Computed values

Q: What does PBEsol (partly with r²SCAN force constants) + T-matrix and Boltzmann transport give for Ag on Si's site in 4H-SiC (P63mc) (4H polytype, hexagonal (h) Si site, neutral, 3 unpaired electrons, averaged over directions) (remark: the same calculation in r2SCAN missed its lab check; leaves out scattering by the defect's spin or reorientation; rough, as it's largely extrapolated to long waves; from a small supercell, whose images affect the defect strongly)?
A: The lattice thermal conductivity κL (300 K, 1e21 defects/cm³) is 49.5 W/m·K.

Q: What does HSE06 (partly with r²SCAN force constants) + T-matrix and Boltzmann transport give for F at an interstitial site (F_i) in rhombohedral IGZO (ZnInGaO4) (R3m, #160) (ordered model, charge -1, no free-carrier scattering, 1e20 defects/cm³, averaged over directions) (remark: the same calculation in r2SCAN missed its lab check on dopants that give free carriers; the defect's scattering is probably a little low; the real, disordered material conducts heat much less well)?
A: The lattice thermal conductivity at 300 K with defect scattering from force-constant changes only (defect mass neglected) is 22.2 W/m·K.

Task: estimate the HSE06 (partly with r²SCAN force constants) + T-matrix and Boltzmann transport result for a substitutional Co dopant (CoC) in cubic diamond (carbon) (charge +1, no free-carrier scattering) (remark: the same calculation in r2SCAN missed its lab check on dopants that give free carriers; from a small supercell, whose images affect the defect strongly).
Answer: 300 K lattice thermal conductivity at a defect density of 1E17 cm-3 2590 W/m·K, lattice thermal conductivity (LTC) with 1 × 10^18 defects/cm^3 at T = 300 K 2430 W/m·K, lattice thermal conductivity (LTC) with 1 × 10^19 defects/cm^3 at T = 300 K 1760 W/m·K and κph (T = 300 K, N_def = 1 × 10²⁰ cm⁻³) 692 W/m·K

Task: estimate the r²SCAN + T-matrix and Boltzmann transport result for W at an interstitial site (W_i) in wurtzite aluminium nitride (neutral, 1e20 defects/cm³, averaged over directions) (remark: this method missed its lab check).
Answer: lattice thermal conductivity at 300 K with defect scattering from force-constant changes only (defect mass neglected) 182 W/m·K